Simulation summary

Calculations on Ag4/Ag(111) (lowest form found, unreacted with the surface) with RPBE (remark: the same calculation in r2SCAN+rVV10 missed its lab check) yield an energy released per atom when isolated adatoms aggregate into the cluster (positive if exothermic) of 0.13 eV, a reaction energy for cluster(N) → cluster(N−1) + isolated adatom, all adsorbed of 0.30 eV, a ΔE per atom relative to bulk metal of 0.35 eV, an average energy per atom needed to remove all atoms of the cluster from the surface to vacuum as free atoms of 1.67 eV and a splitting energy into 2-atom + 2-atom adsorbed clusters of 0.41 eV.